DD-r²SCAN predicts that the (Ti_Si + V_N) complex in beta-silicon nitride (on the N site with 3 Si neighbours at a mean 1.73 Å, net spin 0 μB at charge +3 and 1 μB at charge +2, in a metastable form at charge +2) (remark: it has rearranged away from the named sites; one charge is never the lowest (negative U); such values missed their lab check) has a vertical emission energy for radiative electron capture at charge state +3 of 4.57 eV, a vertical electron photoionization energy of the defect in charge state +2 of 6.03 eV, a photon energy of vertical emission on hole capture at charge +2, if radiative of 0.92 eV and a vertical photoionization energy for hole emission from charge state +3 of 2.38 eV.
DFT-r2SCAN predicts that the Cr_Ti defect in tetragonal strontium titanium oxide (I4/mcm) (net spin 1 μB at charge +1 and 2 μB at charge 0) (remark: depends on the cell's size; may include a distortion of the host itself; such energies were too low in their lab check) has a vertical emission energy for radiative electron capture at charge state +1 of 0.58 eV and a vertical photoionization energy for hole emission from charge state +1 of 1.72 eV.
DFT-r2SCAN gives the (Pt_Si + Se_Si) complex in silicon-I (net spin 1 μB at charge +1 and 2 μB at charge 0) (remark: the spin is unsure; such energies were too low in their lab check) a vertical emission energy for radiative electron capture at charge state +1 of 0.17 eV, a vertical electron photoionization energy of the defect in charge state 0 of 0.36 eV, a photon energy of vertical emission on hole capture at charge 0, if radiative of 0.41 eV and a vertical photoionization energy for hole emission from charge state +1 of 0.60 eV.
HISS gives the (Be_Ga + Zn_Ga) complex in wurtzite gallium(III) nitride (net spin 1 μB at charge +1 and 0 μB at charge 0) (remark: one charge is never the lowest (negative U); such values missed their lab check) a vertical emission energy for radiative electron capture at charge state +1 of 1.82 eV and a vertical photoionization energy for hole emission from charge state +1 of 2.23 eV.
DFT-r2SCAN predicts that the (Mg_Si + C_i) complex in 4H-silicon carbide (on the quasi-cubic site of Si, net spin 1 μB at charge +1 and 0 μB at charge 0, in a metastable form at charge +1) (remark: one charge would lose its carrier to a band; such energies were too low in their lab check) has a vertical emission energy for radiative electron capture at charge state +1 of 2.38 eV and a vertical photoionization energy for hole emission from charge state +1 of 0.23 eV.
DD-r²SCAN predicts that the Mo_Ga defect in zinc-blende gallium(III) arsenide (net spin 2 μB at charge +1 and 1 μB at charge 0) (remark: the spin is unsure; such values missed their lab check) has a vertical emission energy for radiative electron capture at charge state +1 of 0.40 eV, a vertical electron photoionization energy of the defect in charge state 0 of 0.54 eV, a photon energy of vertical emission on hole capture at charge 0, if radiative of 0.81 eV and a vertical photoionization energy for hole emission from charge state +1 of 0.95 eV.
DFT-r2SCAN predicts that the Co_Ti defect in rutile (titania) (net spin 4 μB at charge -1 and 3 μB at charge -2) (remark: the spin is unsure; a lower electronic state was found; depends on the cell's size; such energies were too low in their lab check) has a vertical emission energy for radiative electron capture at charge state -1 of 0.76 eV and a vertical electron photoionization energy of the defect in charge state -2 of 1.94 eV.
DFT-HSE06 predicts that the C_i defect in monoclinic zirconium oxide (net spin 1 μB at charge +1 and 0 μB at charge 0) (remark: one charge is never the lowest (negative U); such energies were too low in their lab check) has a vertical emission energy for radiative electron capture at charge state +1 of 0.32 eV and a vertical electron photoionization energy of the defect in charge state 0 of 3.04 eV.